Simulation summary

Mg$_{2}$Au$_{2}$Ga (space group C2/m) / HSEsol / electronic density of states near the Fermi level (within about 0.4 eV) 0.240 states/eV per atom
Ga5PAsSb3 (space group R3m), +1.5% uniaxial strain along [11-20], other dimensions held / r²SCAN (remark: without LO-TO splitting) / highest optical phonon frequency at Γ 342 cm^-1